{"formula": "Si vacancy decorated with 3 H atoms near the interface of Si3N4 on Si(001)", "case": "at a depth of 1.2 Å in the Si from interface 1", "xc": "HSE06", "remark": "one site in one model; includes a wider rearrangement of the stack; its rebonding leaves an atom further out short of a bond; a nearby site is lower; a lower state of another sort isn't counted; its depth differs with its charge; not checked against measurements", "binding energy (positive if bound) relative to 3 free H atoms (Fermi level at the VBM of Si) [eV]": 8.54}